CoCu2F9 (C2/m, monoclinic); r²SCAN+U; m*_h,a: 6.0 mₑ; hole effective mass along the b axis: 21 mₑ
FrNiPS4 (I4/mcm); r²SCAN+rVV10; hole effective mass m_h* in the (001) plane: 31 mₑ; c-axis hole mass m_h,c: 1.9 mₑ
C2H6O2S (Cmcm, orthorhombic); r²SCAN+rVV10; c-axis hole mass m_h,c: 1.2 mₑ; hole effective mass along the b axis: 5.3 mₑ; m*_h,a: 8.4 mₑ
UCmO4 (R-3m, rhombohedral); r²SCAN+U; hole effective mass m_h* in the (001) plane: 3.0 mₑ; c-axis hole mass m_h,c: 11 mₑ
GaRb2F5 (P4/mmm, tetragonal); r2SCAN meta-GGA; hole effective mass m_h* in the (001) plane: 13 mₑ
IrK4O4 (C2/m, monoclinic); r2SCAN meta-GGA; hole effective mass at 2° from the a axis: 15 mₑ; hole effective mass along the b axis: 25 mₑ
Na2AcPuO6 (P21/c); r2SCAN meta-GGA; m* of holes at 6° from the normal to (100): 5.1 mₑ; hole mass 6° off the c-axis: 7.1 mₑ; hole effective mass along the b axis: 8.2 mₑ
Mg2SmH7 (P41212, tetragonal); r2SCAN meta-GGA; hole effective mass m_h* in the (001) plane: 1.6 mₑ; c-axis hole mass m_h,c: 0.61 mₑ